Computed values

Task: estimate the rev-vdW-DF2 result for adsorbed CHCHCCH on Ir(211).
Answer: shortest adsorbate-to-substrate C–Ir bond distance 2.03 Å, internal C-H bond length of the adsorbate 1.10 Å and maximum C–C bond distance in the adsorbate 1.48 Å